Simulation summary

Calculations on trigonal In₂Ga₂PAs₃ in P3m1 (+2.4% uniaxial deformation along [0001]) with CAM-B3LYP yield an average volume per atom of 25.3 Å^3/atom. With r²SCANh, we obtain for NaSrAlH6 in F-43m an average volume per atom of 11.2 Å^3/atom. With TPSS, we obtain for tetragonal Pt₅Au in P4/mmm (at p = 15 GPa) an average volume per atom of 14.9 Å^3/atom. With HSE06 hybrid DFT, we obtain for monoclinic GaAl₃As₂BiSb in Cm an average volume per atom of 26.6 Å^3/atom.